Computed values

tetragonal V3Ti (100) (P4/nmm), film 4.5 angstroms in thickness
functional: r2SCAN+rVV10
surface formation energy: 2.57 J m-2

monoclinic Ag8Au3 (100) (C2/m), film 4.4 angstroms in thickness
functional: r2SCAN+SOC
remark: doubtful: it includes the strain energy of another functional's geometry
surface formation energy: 1.11 J m-2